Sn–Ta pair (neutral atoms, isolated), lowest electronic state found, relative to the separate atoms
functional: scalar-relativistic CCSD(T)
remark: not checked against measurements
interaction energy (1 Å apart): 277.8 eV

Kr–Pb pair (neutral atoms, isolated), lowest electronic state found, relative to the separate atoms
functional: scalar-relativistic MP2
remark: not checked against measurements; lacks spin-orbit coupling, which matters here
interaction energy (1.1 Å apart): 177.3 eV
interaction energy (1.2 Å apart): 118.9 eV
interaction energy (1.3 Å apart): 81.24 eV
interaction energy (1.4 Å apart): 56.20 eV
interaction energy (1.5 Å apart): 39.17 eV
interaction energy (1.6 Å apart): 27.42 eV

Se–Pd pair (neutral atoms, isolated), lowest electronic state found, relative to the separate atoms
functional: scalar-relativistic MP2
remark: not checked against measurements
interaction energy (1 Å apart): 173.8 eV
interaction energy (1.1 Å apart): 106.2 eV
interaction energy (1.2 Å apart): 64.57 eV
interaction energy (1.3 Å apart): 38.97 eV
interaction energy (1.4 Å apart): 22.98 eV
interaction energy (1.5 Å apart): 12.88 eV

pair of neutral Se atoms in vacuum, lowest electronic state found, relative to the separate atoms
functional: scalar-relativistic r2SCAN
remark: not checked against measurements
interaction energy (0.6 Å apart): 1049.5 eV
interaction energy (0.7 Å apart): 580.5 eV
interaction energy (0.8 Å apart): 337.4 eV
interaction energy (0.9 Å apart): 207.4 eV
interaction energy (1 Å apart): 132.6 eV
interaction energy (1.1 Å apart): 86.03 eV

Tl–Pb pair (neutral atoms, isolated), lowest electronic state found, relative to the separate atoms
functional: scalar-relativistic r2SCAN
remark: not checked against measurements
interaction energy (0.45 Å apart): 8527.9 eV
interaction energy (0.5 Å apart): 5977.5 eV
interaction energy (0.6 Å apart): 3201.1 eV
interaction energy (0.7 Å apart): 1840.8 eV
interaction energy (0.8 Å apart): 1099.6 eV
interaction energy (0.9 Å apart): 678.5 eV

P–Ru pair (neutral atoms, isolated), lowest electronic state found, relative to the separate atoms
functional: scalar-relativistic r2SCAN
remark: not checked against measurements
interaction energy (0.2 Å apart): 11792.7 eV
interaction energy (0.25 Å apart): 7223.6 eV
interaction energy (0.3 Å apart): 4751.0 eV
interaction energy (0.35 Å apart): 3309.7 eV
interaction energy (0.4 Å apart): 2348.0 eV
interaction energy (0.45 Å apart): 1674.5 eV

an isolated pair of neutral Rb and Cs atoms, lowest electronic state found, relative to the separate atoms
functional: scalar-relativistic LDA
remark: not checked against measurements
interaction energy (0.8 Å apart): 610.3 eV
interaction energy (0.9 Å apart): 393.0 eV
interaction energy (1 Å apart): 265.8 eV
interaction energy (1.1 Å apart): 185.6 eV
interaction energy (1.2 Å apart): 131.9 eV
interaction energy (1.3 Å apart): 94.28 eV

Ar–Nb pair (neutral atoms, isolated), lowest electronic state found, relative to the separate atoms
functional: scalar-relativistic CCSD(T)
remark: not checked against measurements
interaction energy (0.8 Å apart): 311.9 eV
interaction energy (0.9 Å apart): 199.0 eV
interaction energy (1 Å apart): 128.8 eV
interaction energy (1.1 Å apart): 86.33 eV
interaction energy (1.2 Å apart): 58.29 eV
interaction energy (1.3 Å apart): 39.64 eV